Simulation summary

We ran r2SCAN+rVV10 on the band of the Si-O stretch of OH bonded to Hf and Si (mixed with the bend of OH bonded to Si; motion of the slab's own bonds; one mode per cell) at the reacting site after the step O-HfCl3* + Me2NNH2 → O-HfCl2(NHNMe2)* + HCl (earlier: HfCl4 binds at O-H and loses Cl as HCl) on α-cristobalite SiO2(101) with a single-silanol density of 4.9 nm⁻² (lateral cell size 1.6 nm²) (remark: not checked against measurements; the product may have lower forms) and found that its infrared intensity (per cell, field normal to the surface) is 10 km/mol.